Simulation summary

formula, system, theory, remark, log10 of the reaction rate per bond in 1/s from the Eyring equation at 80 °C with 1 M etchant
oxidative attack of HO2⁻ on the Si–Si bond of the Si(OH)3–SiH2OH cluster model of Si in water, "3 further explicit waters, etchant at 1 mol/L, multistep oxidation", ωB97M-V/C-PCM//B3LYP-D4, "this method missed its lab check; the change with temperature is unreliable; rough, as its top isn't a saddle", 8.4
aqueous oxidation of the Ge-Ge bond of GeH3-GeH3 (a cluster model of germanium) by peracetic acid, "3 further explicit waters, etchant at 1 mol/L, one-step oxidation", LC-ωPBE-D3(BJ)/SMD//B3LYP-D4, "this method missed its lab check; the change with temperature is unreliable; B3LYP-D4 and ωB97M-V disagree, so the saddle may be misplaced; ωB97M-V's barriers for Ge and SiGe are far above those from measured etch rates", -15.6